{"compound": "alpha-titanium sesquioxide", "method": "optB88-vdW", "DOS within ~0.4 eV of EF [states/eV per atom]": 0.590}
{"compound": "TaCrGaC", "space_group": "No. 164", "method": "PBEsol", "DOS within ~0.4 eV of EF [states/eV per atom]": 0.664}